First-principles data

Task: estimate the vdW-DF-cx result for N substituting for S (site 6 of 8) in molybdenum vanadium rhenium sulfide (Mo2VReS8) (Cm) (1-in-16 replacement) (remark: doubtful: it includes the strain energy of another functional's geometry).
Answer: substitution energy 0.55 eV

Q: What does r2SCAN+rVV10 give for Ga substituting for Zn in YSc2Pd4Zn (R-3m) (1 in 4)?
A: The substitution energy is -0.31 eV.